## DyV2Ga4 in I4/mmm
r²SCAN results
remark: 4f moments left out
net magnetic moment μ: 0.00 μB/atom

## CaGdO2 in #141
r²SCAN results
remark: not an altermagnet
current spin polarization P (maximized over direction): 0.00 %
maximal altermagnetic spin-splitting energy: 0.00 eV
average altermagnetic (AM) splitting of opposite-spin bands: 0.000 eV